{"formula": "CuGaTeSe", "sg": "Cc", "case": "(11-1) surface", "xc": "DFT (r2SCAN)", "E_surf [J/m2]": 0.4}
{"formula": "LaScO3", "sg": "R-3c", "case": "(10-14) surface", "xc": "DFT (r2SCAN)", "E_surf [J/m2]": 1.1}